DFT results

Ag2SiTe2Se [Cmc21] | PBEsol, with HSE06's band energies | momentum relaxation time of holes 34 fs | hole mobility from full matrix elements, along the best axis 120 cm²/(V s) | size of the Seebeck coefficient with 10¹⁸ holes per cm³, by that model 460 μV/K | holes' density-of-states mass on HSE06's bands 0.93 mₑ | weighted hole mobility, the mobility times the density-of-states mass to the power 3/2 67 cm²/(V s)
MgCd2S3 [Cmc2_1] | PBEsol, with HSE06's band energies | momentum relaxation time of holes 16 fs | hole mobility from full matrix elements, along the best axis 19 cm²/(V s) | size of the Seebeck coefficient with 10¹⁸ holes per cm³, by that model 550 μV/K | holes' density-of-states mass on HSE06's bands 1.81 mₑ | weighted electron mobility, the mobility times the density-of-states mass to the power 3/2 28 cm²/(V s) | weighted hole mobility, the mobility times the density-of-states mass to the power 3/2 43 cm²/(V s)